Computed values

Ba$_{2}$IO$_{6}$Rb (R$\bar{3}$, No. 148) by DFT (r2SCAN) -> electrons per atom (filled shells, O 2p) 5.2, band centre from the valence band top (filled shells, O 2p) -1.84 eV
ordered LaRh$_{2}$In$_{0.5}$Ga$_{1.5}$ (P$\bar{4}$m2, No. 115) by DFT (r2SCAN) -> electrons per atom (filled shells, In 5s) 1.1, band centre from the Fermi level (filled shells, In 5s) -6.09 eV, electrons per atom (filled shells, In 5p) 1.8, band centre from the Fermi level (filled shells, In 5p) -3.24 eV, electrons per atom (filled shells, Ga 4s) 1.1, band centre from the Fermi level (filled shells, Ga 4s) -6.81 eV